Calculated properties

| Formula | Symmetry | Functional | E_form [eV per atom] |
|---|---|---|---|
| K3Sc3HfS8 | R-3m, rhombohedral | r²SCAN | -2.02 |
| Hf2CuAg3 | P4mm, tetragonal | r²SCAN | 0.00 |
| PbB12H12 | P31c, trigonal | r²SCAN | -0.20 |
| NiRh2Pt | I-4m2 | r²SCAN | -0.04 |
| CeNdS3 | Pnma | r²SCAN | -2.41 |
| Tl2OsF6 | P-3m1, trigonal | r²SCAN | -1.99 |
| Ca3CuAl3 | C2/m, monoclinic | r²SCAN | -0.25 |
| Pu2OBr8 | Immm, orthorhombic | r2SCAN+rVV10 | -1.37 |